Q: What does PBEsol give for a 2D sheet of Ti2STeSe2 (remark: doubtful: it includes the strain energy of another functional's geometry)?
A: The mixing energy relative to isostructural Ti2SSe3 and Ti2STe3 sheets is 3.736 meV per atom.

Task: estimate the PBEsol result for a sheet of Ti2STe2Se (remark: doubtful: it includes the strain energy of another functional's geometry).
Answer: mixing energy relative to isostructural Ti2SSe3 and Ti2STe3 sheets 2.471 meV per atom